DFT results

Calculations on a Cl_Se center (next to 2 Mo and 1 Sn) in a sheet of SnMoSe4 (1/24 substitution) with DFT-LDA (remark: doubtful: it includes the strain energy of another functional's geometry) yield an energy of substitution of -0.58 eV.
With r2SCAN meta-GGA, we obtain for Ru substituting for Ir (11-fold site) in Mg2Ta2Ir3 in R-3m (1 in 12) an energy of substitution of 0.85 eV.
Calculations on a Cd_Mg center in tetragonal MgIn2Po4 in I-4, tetragonal (1/5 substitution) with DFT (PBEsol) yield an energy of substitution of 0.64 eV.
Calculations on S substituting for O (site 2 of 3) in BaO6Cl2 in Fdd2 (1 in 24) with r2SCAN meta-GGA (remark: doubtful: the cell isn't fully relaxed) yield an energy of substitution of 2.41 eV.
With r²SCAN+D3(BJ), we obtain for Se substituting for O (2-fold site) in CuSiO3 in Pmma (1 in 18) (remark: not the ground state) an energy of substitution of 4.25 eV.
Calculations on Sb substituting for As (site 1 of 2) in Ga3NPAs in Cm (1 in 6) with DFT (PBEsol) yield an energy of substitution of 0.99 eV.
Calculations on a Pb_Al center (14-fold site) in monoclinic LuMn4Al8 in C2/m, monoclinic (1/16 substitution) with DFT (PBEsol) yield an energy of substitution of 1.71 eV.
Calculations on a Pt_Pd center (next to 5 Al and 7 Pd) in orthorhombic Pd5Al3 in Pbam, orthorhombic (1/20 substitution) with HSE06 hybrid DFT yield an energy of substitution of -0.15 eV.
With DFT (PBEsol), we obtain for a Bi_Ti center in tetragonal Mg2TiO4 in P4122, tetragonal (1/4 substitution) an energy of substitution of 7.53 eV.
Calculations on Ta substituting for Ti in CaTiGeO5 in C2/c (1 in 4) with r2SCAN meta-GGA yield an energy of substitution of 1.20 eV.
With r²SCAN-L, we obtain for an In_Si center (site 1 of 5) in trigonal VCo2NiSi5 in P3m1, trigonal (1/20 substitution) (remark: doubtful: it includes the strain energy of another functional's geometry) an energy of substitution of 1.41 eV.
With r2SCAN meta-GGA, we obtain for Ge substituting for Cu in 3R β-CuCNS in R3m (1 in 16) an energy of substitution of 3.02 eV.
Calculations on a Cl_O center in triclinic Na2Ba2UO2S4 in P-1, triclinic (1/6 substitution) with vdW-DF2 (remark: doubtful: it includes the strain energy of another functional's geometry) yield an energy of substitution of 2.08 eV.
Calculations on a Na_Ca center in rhombohedral Ca2RuZn3 in R-3m, rhombohedral (1/8 substitution) with DFT (PBEsol) yield an energy of substitution of 0.77 eV.
Calculations on a Sc_Ti center (site 1 of 3) in rhombohedral Ti5Ta3C4 in R3m, rhombohedral (1/20 substitution) with PET-OMAD-S (machine-learned potential) yield an energy of substitution of 0.53 eV.
With r²SCAN+rVV10, we obtain for a Bi_Sn center in triclinic SnTiO3 in P-1, triclinic (1/6 substitution) an energy of substitution of 1.73 eV.